formula, system, functional, remark, result
gaseous SbH2Cl⁻, "doublet, anion of: chlorodihydridoantimony", ωB97X-D3(BJ), -, "harmonic frequency ω_1 (of 6 modes, lowest first) 143 cm⁻¹; harmonic frequency ω_2 (of 6 modes, lowest first) 274 cm⁻¹; harmonic frequency ω_3 (of 6 modes, lowest first) 348 cm⁻¹; harmonic frequency ω_4 (of 6 modes, lowest first) 848 cm⁻¹; harmonic frequency ω_5 (of 6 modes, lowest first) 1968 cm⁻¹; harmonic frequency ω_6 (of 6 modes, lowest first) 1971 cm⁻¹"
O on B's site beside a vacancy of N in free-standing monolayer h-BN, -, r2SCAN+rVV10 with spin–orbit coupling, the same atoms are lower as another defect; such values missed their lab check, (0/+1) donor level above the valence band -0.25 eV; ε(+1/0) − E_vac -6.29 eV; (−1/0) acceptor level above the valence band 4.31 eV; ε(0/-1) − E_vac -1.73 eV
the reaction PtCl(CO)* → PtCl* + CO* on Si-terminated PtSi(011) (axes b < a < c), -, harmonic transition-state theory on r2SCAN+rVV10//rev-vdW-DF2, the same calculation in rev-vdW-DF2 missed its lab check on barriers, log10(kf/s⁻¹) at 200 °C -2.6; log10(kf/s⁻¹) at 300 °C 0.1; log10(kf/s⁻¹) at 400 °C 2.0; base-10 logarithm of the per-site reverse rate constant in s⁻¹ at 300 °C and unit coverages 9.3
Al2O3 on As-terminated GaAs(001), As atom (bonded to 2 Al at 2.42 to 2.47 Å and 2 Ga at 2.55 to 2.56 Å; 0.7 Å into the GaAs from the interface) in a stack, hybrid DFT (HSE06), one small model of the interface, "q_As (IAO, ground state) -0.29 e"
H₃PO₄-mediated Ga–P bond scission in the GaP model cluster GaCl₂(H₂O)-PH₂ in water, "extra explicit waters: 3, etchant: 1 M, path: new group binds to the metal first", ωB97M-V/SMD//B3LYP-D4, this method missed its lab check; includes the metal's uptake of water; the metal may hold too few waters, ΔE_elec of the product complex vs. separated reactants -72.7 kJ/mol
"Hf₀.₅Zr₀.₅O₂ (polar orthorhombic, No. 29) doped with Y and Nb on 12.5% and 12.5% of the cation sites respectively", "zero stress, single Hf₁₂Zr₁₂Y₄Nb₄O₆₄ SQS cell, homogeneous polarization switching with polar and spacer layers interchanged", DFT (r2SCAN), not checked against measurements; another path to the same state is lower, switching barrier Eb 45.1 meV per formula unit
Ir(CO)₂* decomposition to Ir(CO)* + CO* on an Si-terminated IrSi(011) slab with axes labelled so that b < a < c, -, rev-vdW-DF2, "this method missed its lab check; the barrier may be too low, as DFT didn't follow the whole path", Ea from the adsorbed reactant 1.22 eV
Si(100)-(2×1):H surface (one H per dimer atom) after substitution of Cl for H at 0.8 sites/nm², "recoil ejection of SiCl from the surface, outward momentum normal to the surface imparted to the entire SiCl moiety, attached via 3 Si–Si bonds with its Si lying 1.94 Å beneath the topmost atom, 1.18 nm² simulation cell, 0 K", DFT (r2SCAN), this method missed its lab check on differences between elements' cohesive energies, unrelaxed removal energy of neutral SiCl (all atoms fixed) 6.41 eV